| Formula | Symmetry | Functional | Theoretical DD-RSH-CAM minimum direct gap minus fundamental gap [eV] |
|---|---|---|---|
| MgSc2O4 | Pnma | DD-RSH-CAM | 0.00 |
| ZnSc2O4 | Pnma | DD-RSH-CAM with spin-orbit coupling | 0.08 |